DFT results

* HF* → F* + H* on Ru(0001): harmonic transition-state theory on r²SCAN+rVV10//rev-vdW-DF2 (remark: the same calculation in rev-vdW-DF2 missed its lab check on barriers) log10(kf/s⁻¹) at 200 °C 9.6, log10(kf/s⁻¹) at 300 °C 10.0, log10(kf/s⁻¹) at 400 °C 10.3, log10 of the reverse rate constant in s⁻¹ at 300 °C, per site at unit coverages 2.4, log10 of the reactive uptake coefficient per gas-surface collision at T = 300 °C -1.2
* bond scission of adsorbed N(CH3)2 that gives CH3NCH2* and H* on molybdenum (110): harmonic transition-state theory on RPBE//rev-vdW-DF2 log10(kf/s⁻¹) at 200 °C 6.1, log10(kf/s⁻¹) at 300 °C 7.3, log10(kf/s⁻¹) at 400 °C 8.1, log10 of the reverse rate constant in s⁻¹ at 300 °C, per site at unit coverages 0.5